r²SCAN gives monoclinic CoPtGe (space group P2<sub>1</sub>/m) a Co atomic magnetic moment μ(Co) of 1.54 μ_B, a Pt atomic magnetic moment μ(Pt) of 0.05 μ_B and a Ge atomic magnetic moment μ(Ge) of -0.05 μ_B.
r²SCAN predicts that Tl2RhW3O12 (space group C2/m) has a Rh atomic magnetic moment μ(Rh) of 0.50 μ_B.
r²SCAN gives monoclinic K<sub>4</sub>NpPu<sub>3</sub>O<sub>12</sub> (space group C2/m) a Np atomic magnetic moment μ(Np) of -0.96 μ_B.
r2SCAN+U gives triclinic K<sub>2</sub>FeNp<sub>3</sub>O<sub>12</sub> (space group P-1) a Fe atomic magnetic moment μ(Fe) of 3.95 μ_B.
r2SCAN+U gives monoclinic CoGe<sub>2</sub>F<sub>6</sub> (space group C2/c) a Co atomic magnetic moment μ(Co) of 2.65 μ_B.
r²SCAN gives trigonal Rb<sub>3</sub>AgZn<sub>2</sub>F<sub>9</sub> (space group P-3m1) an Ag atomic magnetic moment μ(Ag) of 0.51 μ_B and a Zn atomic magnetic moment μ(Zn) of 0.03 μ_B.
r2SCAN+U gives tetragonal Na<sub>2</sub>CaUF<sub>8</sub> (space group I-4m2) a U atomic magnetic moment μ(U) of 1.70 μ_B.
r2SCAN+U gives CoMn7(PO4)12 (space group P1) a Co atomic magnetic moment μ(Co) of 3.07 μ_B.
r2SCAN+U predicts that monoclinic Li<sub>3</sub>Mn<sub>2</sub>Cl<sub>8</sub> (space group C2/m) has a Mn atomic magnetic moment μ(Mn) of 4.15 μ_B.
r2SCAN+rVV10 predicts that RbAc2US6 (space group R3) has a U atomic magnetic moment μ(U) of 1.19 μ_B.
r2SCAN+rVV10 gives monoclinic KTl<sub>2</sub>NpCl<sub>8</sub> (space group P2/m) a Tl atomic magnetic moment μ(Tl) of -0.12 μ_B and a Np atomic magnetic moment μ(Np) of 2.81 μ_B.
r2SCAN+U predicts that monoclinic Cs<sub>4</sub>Pb<sub>3</sub>PuBr<sub>12</sub> (space group C2/m) has a Pu atomic magnetic moment μ(Pu) of 5.51 μ_B.
r²SCAN gives La5Ge3S (space group P63/mcm) a Ge atomic magnetic moment μ(Ge) of -0.04 μ_B.
r²SCAN predicts that K3Cu2RhCl9 (space group P-3m1) has a Cu atomic magnetic moment μ(Cu) of 0.34 μ_B.
r²SCAN gives cubic ScFe<sub>4</sub>Sn (space group F-43m) a Sc atomic magnetic moment μ(Sc) of -0.48 μ_B, a Fe atomic magnetic moment μ(Fe) of 2.78 μ_B and a Sn atomic magnetic moment μ(Sn) of -0.03 μ_B.
r²SCAN predicts that tetragonal CaNbVIr<sub>2</sub> (space group I-4m2) has a Nb atomic magnetic moment μ(Nb) of -0.09 μ_B, a V atomic magnetic moment μ(V) of 0.38 μ_B and an Ir atomic magnetic moment μ(Ir) of -0.04 μ_B.
r2SCAN+U gives cubic Cs<sub>2</sub>CrF<sub>6</sub> (space group Fm-3m) a Cr atomic magnetic moment μ(Cr) of 1.63 μ_B.
r2SCAN+U+rVV10 gives AgMnF4·4H2O (space group P21/m) a Mn atomic magnetic moment μ(Mn) of 3.37 μ_B.
r2SCAN+U gives monoclinic InPuBr<sub>4</sub> (space group C2/c) a Pu atomic magnetic moment μ(Pu) of 4.80 μ_B.
r2SCAN+U predicts that cubic Cs<sub>2</sub>NaPuF<sub>6</sub> (space group Fm-3m) has a Pu atomic magnetic moment μ(Pu) of 4.36 μ_B.
r²SCAN gives Na3SrNp2S6 (space group C2/m) a Np atomic magnetic moment μ(Np) of 3.31 μ_B.
r²SCAN gives tetragonal Rb<sub>2</sub>PuTa<sub>2</sub>O<sub>7</sub> (space group I4/mmm) a Pu atomic magnetic moment μ(Pu) of 5.02 μ_B.
r²SCAN predicts that tetragonal LaEuRu<sub>4</sub>Si<sub>4</sub> (space group P4/mmm) has a Eu atomic magnetic moment μ(Eu) of 6.69 μ_B.
r²SCAN predicts that tetragonal TiNi<sub>6</sub>Zn (space group P4/mmm) has a Ti atomic magnetic moment μ(Ti) of -0.17 μ_B.